Q: What does LDA give for NaBaSrO6At (F-43m)?
A: The hole effective mass (harmonic mean over directions) is 1.376 m0.

Q: What does r²SCAN give for ordered In0.2Ga0.2Al0.6Sb (Imm2)?
A: The hole effective mass (harmonic mean over directions) is 0.150 m0.

Task: estimate the r²SCAN+D3(BJ) result for Bi5SbS4Te5 (Cm) (remark: doubtful).
Answer: hole effective mass (harmonic mean over directions) 0.168 m0

Q: What does GGA-PBEsol give for Na2TiTeO6 (R-3)?
A: The hole effective mass (harmonic mean over directions) is 2.387 m0, the Voigt–Reuss–Hill shear modulus is 79.01 GPa, the Young's modulus (Voigt–Reuss–Hill average) is 201.8 GPa, the elastic tensor component C11 is 288.3 GPa and the elastic tensor component C12 is 89.30 GPa.

Q: What does LDA give for PbCdSn2S4 (C2/m) (remark: doubtful: the gap is so narrow that the bands may be inverted)?
A: The hole effective mass (harmonic mean over directions) is 0.208 m0.

Task: estimate the LDA result for Pb6SSe5 (C2/m) (remark: doubtful: the gap is so narrow that the bands may be inverted).
Answer: hole effective mass (harmonic mean over directions) 0.102 m0

Q: What does GGA-PBEsol give for Mg2Zn5Hg3S6Se4 (C2)?
A: The hole effective mass (harmonic mean over directions) is 0.271 m0 and the energy relative to the composition-weighted average of MgZn4S3Se2 and MgHg4S3Se2 in their I-4m2 forms is 1.583 meV per atom.

Q: What does LDA give for SrGeSe3 (C2/m)?
A: The hole effective mass (harmonic mean over directions) is 0.748 m0.

Task: estimate the r²SCAN+SOC result for KSrSb (P63/mmc).
Answer: hole effective mass (harmonic mean over directions) 0.194 m0

Task: estimate the GGA-PBEsol result for La4Hf2TiO12 (R-3).
Answer: hole effective mass (harmonic mean over directions) 1.092 m0 and energy relative to the composition-weighted average of La4Ti3O12 and La4Hf3O12 in their R-3 forms 11.49 meV per atom

Task: estimate the r²SCAN+D3(BJ) result for ordered La2Si0.5Ge0.5Br2 (P2/m) (remark: doubtful).
Answer: hole effective mass (harmonic mean over directions) 0.913 m0

Task: estimate the WC result for SiO2 (P1).
Answer: hole effective mass (harmonic mean over directions) 4.707 m0